At the r²SCAN level, C on O's site in monoclinic HfO2 in P21/c (on the O site with 4 Hf neighbours at a mean 2.20 Å, net spin 0 μB at charge 0 and 1 μB at charge -1) (remark: one charge is never the lowest (negative U); the spin is unsure; a lower electronic state was found; one vibration describes it poorly; from an extrapolated curve; such values missed their lab check) shows a mean number of phonons emitted (Huang–Rhys factor) on relaxing in charge state -1 from the charge 0 geometry of 100.